DFT results

Crystal, Method, Remark, Result
"InAs/In₀.₅₆₂₅Al₀.₄₃₇₅As₀.₃₇₅Sb₀.₆₂₅ heterojunction, (001) orientation, at the in-plane lattice constant of GaSb", HSE06+SOC, -, CBM of In₀.₅₆₂₅Al₀.₄₃₇₅As₀.₃₇₅Sb₀.₆₂₅ relative to InAs 0.907 eV; VBM of InAs relative to In₀.₅₆₂₅Al₀.₄₃₇₅As₀.₃₇₅Sb₀.₆₂₅ -0.305 eV; calculated band gap of InAs 0.263 eV; calculated band gap of In₀.₅₆₂₅Al₀.₄₃₇₅As₀.₃₇₅Sb₀.₆₂₅ 0.865 eV
"LaScO₃/BaSnO₃ heterojunction, (001) orientation, at the in-plane lattice constant of LaScO₃", a dielectric-dependent hybrid+SOC, this method failed a lab check: barrier for electrons, CBM of BaSnO₃ relative to LaScO₃ -3.26 eV